Simulation summary

Compound, System, Method, Remark, ²⁷Al isotropic hyperfine coupling constant [MHz], ²⁷Al anisotropic hyperfine constant b (A∥ = a + 2b) [MHz]
sapphire (Al2O3), "complex of a germanium-on-aluminum substitution and a nitrogen-on-oxygen substitution (Ge_Al–N_O), charge +1, spin 1/2, about C1 symmetry, nucleus: Al with 5 O at 1.82 to 2.01 Å and 1 N at 2.10 Å, 2.1 Å from the atom with the most spin", HSE06, the isotropic part lacks core polarization, 0.25, 3.75
wurtzite AlN, "rhenium-on-aluminum substitution (Re_Al), charge -1, spin 5/2, about C3v symmetry, nucleus: Al with 4 N at 1.88 to 1.90 Å, 5.3 Å from the atom with the most spin, mean of 6 alike", r²SCAN on HSE06 geometries, the isotropic part lacks core polarization, 1.71, 0.20